DFT results

According to HSE06, the (101) surface plane of BaAl2Si2 in I4/mmm (16.0 Å film) has a density of states within about 0.2 eV of the Fermi level of 0.207 states/eV per atom. According to r2SCAN+SOC, Fr2BiF6 in P-3m1 (remark: doubtful: it includes the strain energy of another functional's geometry) has a formation energy of -2.55 eV per atom. At the r²SCAN level, Cd substituting for Zn in ZnTiF6 in R-3 (1 in 4) shows a lattice constant c of 13.74 Å, a mean distance from the doped site to its 6 nearest neighbours of 2.186 Å and a change in volume per atom of 2.578 %. At the PBEsol+D3 level, a sheet of Ga2SeS shows an electron affinity of 3.69 eV. According to HSE06, the (10-10) surface of ScNi3Ga2 in P63/mmc (7.0 Å film) has a computed band gap of 0.00 eV. According to r²SCAN, Ti2MoCu in P4/mmm has a volume of 15.1 Å³ per atom. At the r²SCAN level, the (010) surface plane of Y4N2S2Se in C2/m (3.8 Å film) shows a surface energy of 0.91 J/m². At the HSE06 level, Ga4AlP4Sb in Cm shows a computed smallest direct gap of 1.504 eV. According to r²SCAN, the (110) surface plane of Fe8Ni in I4/mmm (11.9 Å film) has a computed band gap of 0.00 eV. At the HSE06 level, the (101) surface plane of Ta5Rh4Pd in P4/mmm (11.2 Å film) shows a computed band gap of 0.00 eV. At the HSE06 level, a neutral Pb vacancy (site 4 of 4) in Pb4Sn2Se3Te3 in P1 (24-atom cell) shows a computed widest gap near the Fermi level of 0.368 eV and a computed gap between filled and empty levels of 0.104 eV. According to r2SCAN+D3(BJ), an Ag substitutional on Mg (next to 3 Mg, 1 Pd and 3 Rh) in Mg6Rh2Pd in P-3m1 (1 in 24) has a density of states within about 0.4 eV of the Fermi level of 0.288 states/eV per atom.